1. WC-type ruthenium monoboride, dilute Au dopant: r2SCAN heat of solution of gold on the ruthenium sublattice 2.66 eV, enthalpy of solution of Au substituting for Ru at the solubility limit 2.66 eV, volume change per Au atom substituting for Ru 4.2 Å³